Simulation summary

Formula & Space group & Functional & ΔHf [eV per atom] \\
\hline
Cs3RbTe & Pm-3m & r2SCAN+rVV10 & -0.63 \\
ZnBe4Se4S & P21 & r2SCAN+rVV10 & -0.95 \\